Simulation summary

Task: estimate the HSE06 hybrid DFT result for La3Cu3Sb4 (space group I-43d).
Answer: computed E_gap 0.53 eV